{"formula": "V₉W₂", "sg": "#12", "xc": "PET-OMat-S (machine-learned potential)", "shear modulus (Hill average) [GPa]": 28.53, "Young's modulus (Hill average) [GPa]": 81.44, "highest zone-centre vibration of the computed cell [cm⁻¹]": 258.9, "Poisson's ratio (Hill average)": 0.427, "longitudinal speed of sound in a polycrystal [km/s]": 5.005, "transverse speed of sound in a polycrystal [km/s]": 1.785}
{"formula": "IrCoRhAl₄", "sg": "#38", "xc": "DFT-PBEsol", "density of states within about 0.4 eV of the Fermi level [states/eV per atom]": 0.422, "shear modulus (Hill average) [GPa]": 87.00, "Young's modulus (Hill average) [GPa]": 224.1, "highest zone-centre vibration of the computed cell [cm⁻¹]": 404.0, "energy of mixing from IrRh2Al4 and IrCo2Al4 in the Cmmm structure [meV/atom]": 5.672, "Poisson's ratio (Hill average)": 0.288}